Computed values

Task: estimate the r²SCAN+rVV10 result for Al diffusion along the coincidence interface of Cu(111) with two sheets of graphene (12:13 surface unit cell match, twist angle 16.1°, graphene strain -1.5% and -1.5%) (remark: the same calculation in r2SCAN missed its lab check; an idealized interface).
Answer: activation energy for migration of the Al–vacancy pair on Cu sites along [-101] 0.74 eV, activation energy for migration of the Al–vacancy pair on Cu sites along [1-21] 0.74 eV, activation energy for migration of the Al interstitial or interstitialcy along [-101] 1.01 eV and activation energy for migration of the Al interstitial or interstitialcy along [1-21] 1.01 eV